[HSE06 on r2SCAN geometries] amorphous In2O3, O atom (bonded to 4 In; 2.76 Å from the defect) at an O vacancy holding one H (charge +1; as H on metal; the missing O was bonded to 3 In; nearest metals In at 2.0 Å, In at 2.2 Å, In at 2.5 Å, In at 3.2 Å and In at 3.7 Å) (remark: such values missed their lab check; a learned potential made the glass): C_Q (e²qQ/h) of ¹⁷O = -3.64 MHz
[hybrid DFT (HSE06)] O_i in a-In-Ga-Zn-O (In:Ga:Zn = 10:1:1), site hosting a peroxo group at defect charge 0, one O having In neighbors at 2.28 and 2.28 Å, its partner Ga at 1.92 Å and In at 2.23 and 2.60 Å (remark: a learned potential made the glass; not checked against measurements, and a related check on crystals missed; one site in one model; includes a lasting rearrangement of the glass): charge-state transition level (0/2−) referenced to the VBM = 1.42 eV
[DFT (r2SCAN)] aluminum nitride (AlN) [F-43m, no. 216], (111) nanotwin three interplanar spacings thick, for the pair of bounding faces (remark: not checked against measurements): fault energy per unit area = -168 mJ/m², unrelaxed fault energy = -161 mJ/m²
[r2SCAN on HSE06 geometries] monoclinic zirconia, pair made of Cl at the O position and a vacant O site, charge -2, spin 1/2, on the O site with 4 Zr at a mean 2.21 Å and the O site with 3 Zr at a mean 2.09 Å, about C1 symmetry, nucleus: Zr with 6 O at 2.06 to 2.26 Å, 3.47 Å from the atom with the most spin (remark: not checked against measurements): ⁹¹Zr quadrupole coupling constant CQ = -39.6 MHz
[r2SCAN + Boltzmann transport] Ag [Fm-3m]: phonon contribution to the electrical resistivity at 295 K = 1.73 uOhm cm, phonon contribution to the electrical resistivity at 373 K = 2.21 uOhm cm, phonon contribution to the electrical resistivity at 673 K = 4.02 uOhm cm
[transition-state theory on r2SCAN+rVV10 (no better than guessing on published processes)] bare W(110) versus amorphous Si3N4 with 4.3 NH2 and 4.3 NH per nm², initial uptake of bis(cyclopentadienyl)dimethylhafnium after the inhibitor (dimethylamino)trimethylsilane (100 Pa; a full layer wherever it stays), precursor at 10 Pa (remark: this method missed its lab check on sticking probabilities; first steps on ideal surfaces, not a film's selectivity; one patch of a glass that a learned potential made; the slab has a lower form; this approach missed its lab check on selectivity; uptake on W(110) is rough): log10 of the ratio of the uptake rate on W(110) to that on Si3N4 at 150 °C = -13.8, log10 of the ratio of the uptake rate on W(110) to that on Si3N4 at 250 °C = -11.4
[DFT (r2SCAN)] zirconium diboride (ZrB2) [P6/mmm, no. 191], AlB2-type phase, under pure shear stress on (10-10) along [0001]: shear modulus G at small strain = 257 GPa
[PBE0-D3(BJ)] the gas-phase reaction YCp2(NMe2) → YCp2 + NMe2: interatomic distance from yttrium to the nitrogen atom of the leaving ligand in the reactant = 2.178 Å, total Wiberg-Mayer bond order to the dissociating ligand = 0.90, relaxed bond force constant k_relaxed for the bond that dissociates = 211 N/m, Q_Bader(L), L = leaving ligand, reactant geometry = -0.68 e, De to unrelaxed fragments = 352 kJ/mol
[DFT-PBEsol] 3-atom rhodium nucleus on α-cristobalite SiO2(101) bearing 4.9 single (non-geminal) silanols per nm², unreacted adsorbed state (remark: the same calculation in r2SCAN+rVV10 missed its lab check; may include a change of the surface itself; rests on an intact structure that is metastable against reacting with the surface; the flat form isn't level): energy of the heaped or upright form less the flat-lying form = -0.21 eV
[DFT (r2SCAN)] SiO2/Si0.75Ge0.25(110) strained to Si, Si dangling bond (backed by three Si, a centre of the Pb family) with added H near the interface, depth in Si0.75Ge0.25 = 0.8 Å, relative to interface 2 (remark: one site in one model; shallow levels aren't counted; a lower structure may be missing): charge state with the lowest formation energy at every Fermi level in the Si0.75Ge0.25 gap = 0.00 e
[r2SCAN+rVV10] initially clean Ni(100) after adsorption of 4.2 N atoms per nm², 0.96 nm² supercell (remark: its electronic state is in doubt): q_Ni from Bader analysis before modification, averaged over surface Ni that will bond to 1 added N = -0.01 e, Q_Bader (mean, after modification) of surface Ni bonded to 1 added N = 0.21 e, initial mean bond distance to back-bonded Ni neighbours, intact bonds, for surface Ni that takes up 1 added N = 2.428 Å, average length of the unbroken Ni–Ni back bonds after surface modification, for surface Ni atoms with 1 added N attached = 2.461 Å
[scalar-relativistic r2SCAN] pair of neutral Nb and Ag atoms in vacuum, lowest electronic state found, classical scattering, repulsive part of the potential, Ag projectile on a stationary Nb target, lab-frame energy (remark: not checked against measurements): stopping cross section due to elastic nuclear collisions at 216 eV = 516 eV Å², stopping cross section due to elastic nuclear collisions at 648 eV = 999 eV Å², stopping cross section due to elastic nuclear collisions at 2161 eV = 1940 eV Å², stopping cross section due to elastic nuclear collisions at 6483 eV = 3120 eV Å²
[r2SCAN on r2SCAN+rVV10 geometries] OSG (SiCOH) with a Si-CH2-Si to Si-O-Si ratio of 1:3 (Si32C16O48H32 cell), one NH3 molecule, min.-energy site, 1 cell, d(center–nearest atom) = 2.08 Å in pristine glass, min. contact d(H···H) = 2.28 Å (remark: not checked against measurements; the glass is a bond-switching model): incorporation energy relative to the isolated gas species (negative if bound) = -0.24 eV
[DD-r2SCAN] CaF2 [Fm-3m], vacancy of Ca next to a vacancy of F, in its lowest form at each charge (remark: the supercell may bias an open shell's anisotropy; not checked against measurements): lowest principal value of the force dipole tensor at defect charge q = -2, Fermi level at the top of the valence band (positive when it dilates the crystal) = 10.2 eV, elastic dipole P_mid (intermediate eigenvalue, positive for outward expansion of the crystal), charge -2, EF = VBM = 10.8 eV, highest principal component of the elastic dipole tensor, P_max (charge state -2, Fermi level at the valence band maximum, positive for expansion of the host) = 10.8 eV
[rev-vdW-DF2] atomic N on the stepped Mo(321) surface, 1.8 nitrogen atoms per square nanometre, energetically most favourable site (remark: this method missed its lab check on pure metals): N adsorbate formation energy relative to NH3(g) less 3/2 H2(g) (negative means exothermic) = -0.80 eV
[TASK on r2SCAN+rVV10 geometries] a shorted capacitor of polar (Pca21) HfO2 (001) between Ti(0001) electrodes, 8 cation planes thick, hcp Ti strained to fit the film, abrupt single-domain model, polarization counted from cubic fluorite (remark: the same calculation in r2SCAN+rVV10 missed its lab check; includes any change in the interface's bonding): ΔφBn on switching P from pointing toward the electrode to pointing away from it = 0.51 eV
[PBEsol ΔSCF on r2SCAN+rVV10 geometries] Co(0001) (clean surface), surface Co atom (bonded to 9 Co, and to F and Cl of the adsorbate; 0.2 Å above the adsorbate-free surface's top heavy atom) beside reacted ClF3 (split into Cl (on Co) and 3 × F (on Co)), 1.19 nm⁻² coverage (remark: its lab check passed, but had no case like this; its calibration, in a metal, may not carry over; other products may be lower; about the mean of a spin-split line): binding energy Eb of the cobalt 2p3/2 level with respect to the Fermi energy after calibration to one experimental line = 778.13 eV
[hybrid DFT (HSE06)] ZrBi [Cmcm, no. 63], r2SCAN-relaxed structure, a < b < c: average Fermi velocity = 3.46 ×10⁵ m/s
[ωB97M-V//ωB97X-D3(BJ)] gas-phase reaction e + Ti(OH)3 → OH⁺ + Ti(OH)2 + 2e (remark: not checked against measurements): 0 K thermochemical threshold energy = 18.03 eV
[r2SCAN+rVV10] originally adsorbate-free amorphous HfO2 following an uptake of 2.5 HBr per nm², 1.20 nm² supercell (remark: a rebuilt layer, which a real surface needn't reach; from a provisional projection; one patch of a glass that a learned potential made): back-bond strength as mean ICOHP before modification, Hf–O bonds that stay intact at surface Hf bonding to 1 added Br = -5.28 eV, mean ICOHP of the intact Hf–O back bonds after modification, for surface Hf bonded to 1 added Br = -4.69 eV
[hybrid DFT (HSE06)] CrB-type SrSi [Cmcm], r2SCAN structure, axes c < a < b: Sharvin conductance per unit area through the (111) plane = 0.180 ×10¹⁵ S/m²
[CCSD(T)//ωB97X-D3(BJ)] gas-phase dissociative ionization e⁻ + AlMeBr → AlMe⁺ + Br + 2 e⁻ (remark: not checked against measurements): 0 K thermochemical threshold energy = 10.71 eV
[r2SCAN+rVV10] a free-standing (100) film of 12 cation layers cut from anatase (I41/amd) TiO2, bare (remark: not checked against measurements): d_1,2 (cation layers numbered from the higher-E_vac surface) = 1.625 Å, d_2,3 (cation layers numbered from the higher-E_vac surface) = 2.095 Å, d_3,4 (cation layers numbered from the higher-E_vac surface) = 1.763 Å, d_4,5 (cation layers numbered from the higher-E_vac surface) = 1.976 Å, d_5,6 (cation layers numbered from the higher-E_vac surface) = 1.825 Å, d_6,7 (cation layers numbered from the higher-E_vac surface) = 1.946 Å
[r2SCAN+rVV10] monoclinic ZrO2, space group P21/c, with Si substituted on 6.25% of the cation sublattice, in-plane lattice fixed to the polar phase's (111) plane at +2% biaxial strain, most stable orientation of this phase, one Zr30Si2O64 special quasirandom structure: calculated density = 5.830 g/cm^3, effective frequency of the polar phonons = 344 cm⁻¹